Computed values

- a-Ta15Nb11.8Ge2O71.1: r2SCAN+rVV10 (remark: a learned potential made the glass; this method failed its lab check; its conductivities tend to be low) Allen-Feldman thermal conductivity (100 K) 0.359 W/(m K), Allen-Feldman thermal conductivity (150 K) 0.479 W/(m K), Allen-Feldman thermal conductivity (200 K) 0.562 W/(m K), Allen-Feldman thermal conductivity (250 K) 0.623 W/(m K), Allen-Feldman thermal conductivity (400 K) 0.727 W/(m K), Allen-Feldman thermal conductivity (500 K) 0.762 W/(m K)